Formula	Space group	System	Theory	Remark	Result
alpha-CsHF2	I4/mcm	electrons	r2SCAN + SOC	-	absolute Seebeck coefficient S(T = 900 K) at doping level N = 1e+18 cm⁻³ -554 uV/K; absolute Seebeck coefficient S(T = 900 K) at doping level N = 1e+19 cm⁻³ -358 uV/K; absolute Seebeck coefficient S(T = 900 K) at doping level N = 1e+20 cm⁻³ -172 uV/K
C7H6CuIN4	#5	conduction electrons	HSE06 + SOC	The electrons are so heavy that they may hop rather than move in bands, which the calculation assumes	absolute Seebeck coefficient S(T = 900 K) at doping level N = 1e+18 cm⁻³ -791 uV/K; absolute Seebeck coefficient S(T = 900 K) at doping level N = 1e+19 cm⁻³ -593 uV/K; absolute Seebeck coefficient S(T = 900 K) at doping level N = 1e+20 cm⁻³ -394 uV/K; absolute Seebeck coefficient S(T = 900 K) at doping level N = 1e+21 cm⁻³ -188 uV/K
SrCaP2	P-62m	electrons	r2SCAN + SOC	The undoped crystal's own electrons and holes change the coefficient by 10 μV/K or more up to 10¹⁹ per cm³ at 900 K, and the second set's often at heavier doping and lower temperature too. Those values hang on the gap, and on giving electrons and holes the same relaxation time. r2SCAN usually makes a gap too narrow. HSE06 gives these bands a gap of 1.11 eV	absolute Seebeck coefficient S(T = 900 K) at doping level N = 1e+18 cm⁻³ -292 uV/K; absolute Seebeck coefficient S(T = 900 K) at doping level N = 1e+19 cm⁻³ -504 uV/K; absolute Seebeck coefficient S(T = 900 K) at doping level N = 1e+20 cm⁻³ -333 uV/K; absolute Seebeck coefficient S(T = 900 K) at doping level N = 1e+21 cm⁻³ -149 uV/K
rhombohedral AgBiSe2	#166	hole carriers	HSE06 + SOC	-	absolute Seebeck coefficient S(T = 900 K) at doping level N = 1e+18 cm⁻³ 145 uV/K; absolute Seebeck coefficient S(T = 900 K) at doping level N = 1e+19 cm⁻³ 285 uV/K; absolute Seebeck coefficient S(T = 900 K) at doping level N = 1e+20 cm⁻³ 324 uV/K; absolute Seebeck coefficient S(T = 900 K) at doping level N = 1e+21 cm⁻³ 146 uV/K
Ag2HgSiTe4	#121	conduction electrons	r2SCAN + SOC	The undoped crystal's own electrons and holes change the coefficient by 10 μV/K or more up to 10¹⁹ per cm³ at 600 K and up to 10¹⁹ at 900 K, and the second set's often at heavier doping and lower temperature too. Those values hang on the gap, and on giving electrons and holes the same relaxation time. r2SCAN usually makes a gap too narrow. HSE06 gives these bands a gap of 0.48 eV	absolute Seebeck coefficient S(T = 900 K) at doping level N = 1e+18 cm⁻³ -127 uV/K; absolute Seebeck coefficient S(T = 900 K) at doping level N = 1e+19 cm⁻³ -168 uV/K; absolute Seebeck coefficient S(T = 900 K) at doping level N = 1e+20 cm⁻³ -144 uV/K
YBiO4 (yttrium bismuth oxide)	#15	conduction electrons	HSE06 + SOC	-	absolute Seebeck coefficient S(T = 900 K) at doping level N = 1e+18 cm⁻³ -520 uV/K; absolute Seebeck coefficient S(T = 900 K) at doping level N = 1e+19 cm⁻³ -324 uV/K; absolute Seebeck coefficient S(T = 900 K) at doping level N = 1e+20 cm⁻³ -147 uV/K
orthorhombic K2SO4	-	hole carriers	HSE06 + SOC	The holes are so heavy that they may hop rather than move in bands, which the calculation assumes	absolute Seebeck coefficient S(T = 900 K) at doping level N = 1e+18 cm⁻³ 882 uV/K; absolute Seebeck coefficient S(T = 900 K) at doping level N = 1e+19 cm⁻³ 684 uV/K; absolute Seebeck coefficient S(T = 900 K) at doping level N = 1e+20 cm⁻³ 486 uV/K; absolute Seebeck coefficient S(T = 900 K) at doping level N = 1e+21 cm⁻³ 288 uV/K
KCa4(BO3)3	#40	conduction electrons	HSE06 + SOC	-	absolute Seebeck coefficient S(T = 900 K) at doping level N = 1e+18 cm⁻³ -559 uV/K; absolute Seebeck coefficient S(T = 900 K) at doping level N = 1e+19 cm⁻³ -362 uV/K; absolute Seebeck coefficient S(T = 900 K) at doping level N = 1e+20 cm⁻³ -179 uV/K; absolute Seebeck coefficient S(T = 900 K) at doping level N = 1e+21 cm⁻³ -58 uV/K
LaY2In3Te6	C2/m	holes	r2SCAN + SOC	The undoped crystal's own electrons and holes change the coefficient by 10 μV/K or more up to 10¹⁸ per cm³ at 300 K, up to 10¹⁹ at 600 K and up to 10¹⁹ at 900 K, and the second set's often at heavier doping and lower temperature too. Those values hang on the gap, and on giving electrons and holes the same relaxation time. r2SCAN usually makes a gap too narrow. HSE06 gives these bands a gap of 0.28 eV	absolute Seebeck coefficient S(T = 900 K) at doping level N = 1e+18 cm⁻³ 55 uV/K; absolute Seebeck coefficient S(T = 900 K) at doping level N = 1e+19 cm⁻³ 84 uV/K; absolute Seebeck coefficient S(T = 900 K) at doping level N = 1e+20 cm⁻³ 86 uV/K
CdC4N2H4Cl2	#12	hole carriers	r2SCAN + SOC	-	absolute Seebeck coefficient S(T = 900 K) at doping level N = 1e+18 cm⁻³ 799 uV/K; absolute Seebeck coefficient S(T = 900 K) at doping level N = 1e+19 cm⁻³ 601 uV/K; absolute Seebeck coefficient S(T = 900 K) at doping level N = 1e+20 cm⁻³ 403 uV/K; absolute Seebeck coefficient S(T = 900 K) at doping level N = 1e+21 cm⁻³ 212 uV/K
beta-CdUO4	-	hole carriers	r2SCAN + SOC	The holes are so heavy that they may hop rather than move in bands, which the calculation assumes	absolute Seebeck coefficient S(T = 900 K) at doping level N = 1e+18 cm⁻³ 845 uV/K; absolute Seebeck coefficient S(T = 900 K) at doping level N = 1e+19 cm⁻³ 647 uV/K; absolute Seebeck coefficient S(T = 900 K) at doping level N = 1e+20 cm⁻³ 448 uV/K; absolute Seebeck coefficient S(T = 900 K) at doping level N = 1e+21 cm⁻³ 249 uV/K
alpha-La2S3	-	conduction electrons	r2SCAN + SOC	-	absolute Seebeck coefficient S(T = 900 K) at doping level N = 1e+18 cm⁻³ -544 uV/K; absolute Seebeck coefficient S(T = 900 K) at doping level N = 1e+19 cm⁻³ -348 uV/K; absolute Seebeck coefficient S(T = 900 K) at doping level N = 1e+20 cm⁻³ -163 uV/K